Calculated properties

4H-SiC, Mg-on-Si substitution, 4H polytype, charge -1, spin 1/2, on the quasi-cubic site of Si, about Cs symmetry, nucleus: C with 4 Si at 1.88 to 1.89 Å, 2.97 Å from the atom with the most spin, mean of 2 alike; HSE06 hybrid DFT; A_iso(¹³C) 2.61 MHz; anisotropic ¹³C HFC A_aniso (A∥ = A_iso + 2A_aniso) 1.72 MHz; atomic spin population (Voronoi partitioning) 0.012 electrons; l = 0 projected spin population in the atom's PAW sphere 0.001 electrons; p contribution to the site's PAW-sphere spin magnetisation 0.007 electrons
C [Fd-3m, no. 227], C self-interstitial, charge -1, spin 1/2, about C2v symmetry, nucleus: C with 4 C at 1.52 to 1.55 Å, 2.45 Å from the atom with the most spin, mean of 2 alike; HSE06 hybrid DFT; A_iso(¹³C) 15.7 MHz; anisotropic ¹³C HFC A_aniso (A∥ = A_iso + 2A_aniso) 1.21 MHz; atomic spin population (Voronoi partitioning) 0.004 electrons; l = 0 projected spin population in the atom's PAW sphere 0.002 electrons; p contribution to the site's PAW-sphere spin magnetisation 0.001 electrons